Computed values

## amorphous InGaZnO4, O atom (bonded to 3 Ga; 3.03 Å from the defect) at interstitial H (charge -1; as H on metal; nearest metals Ga at 1.6 Å, Zn at 1.7 Å, In at 2.9 Å, Zn at 3.0 Å and Zn at 3.5 Å)
r²SCAN results
remark: not checked against measurements; a learned potential made the glass; usually not the lowest form at this charge; includes a lasting rearrangement of the glass; without the cell's charged background, about 0.2 eV higher per unit of positive charge; with the core hole its sign may differ
ΔEB(O 1s, initial state) with respect to the pristine-film O average: 0.22 eV
initial-state O 1s core-level binding energy shift relative to the same atom in the defect-free structure: 0.17 eV

## amorphous indium-gallium oxide (3:1 In:Ga), O atom (bonded to 2 In and 1 Ga; 2.78 Å from the defect) at an O vacancy (charge +2; the missing O was bonded to 4 In; nearest metals In at 2.3 Å, In at 2.3 Å, In at 2.5 Å, In at 3.0 Å and In at 3.2 Å)
r²SCAN results
remark: not checked against measurements; a learned potential made the glass; includes a lasting rearrangement of the glass; without the cell's charged background, about 0.2 eV higher per unit of positive charge; with the core hole its sign may differ
ΔEB(O 1s, initial state) with respect to the pristine-film O average: -0.12 eV
initial-state O 1s core-level binding energy shift relative to the same atom in the defect-free structure: 0.12 eV